Formula; Space group; Theory; Computed band gap [eV]
Mg2C; Fm-3m; LDA; 0.75